compound & space group & case & theory & energy given off on taking up H2O [eV per molecule] & mass that the first step takes up as H2O [%] \\
\hline
La$_6$MoO$_{12}$ & R$\bar{3}$, rhombohedral & species: H2O & r²SCAN & 1.33 & 3.2 \\